DFT results

Ta2O5 [Pmma] by DFT-r2SCAN => mean Bader basin volume (Ta) 9.1 Å³, mean Bader basin volume (O) 13.8 Å³